Calculated properties

With DFT-HSE06, we obtain for a (11-20) slab of Co3Al4 (R3m, no. 160) (film thickness 5.4 Å) a calculated E_gap of 0.0 eV.
Calculations on Ni3GeSe4 (Amm2, no. 38) with DFT-r2SCAN yield a calculated E_gap of 0.0 eV.
With DFT-PBEsol, we obtain for AlInGa2P3Sb (Pm, no. 6) a calculated E_gap of 0.0 eV.
With DFT-r2SCAN, we obtain for a (10-10) slab of Y2FeCo3 (P63/mmc, no. 194) (film thickness 4.4 Å) a calculated E_gap of 0.0 eV.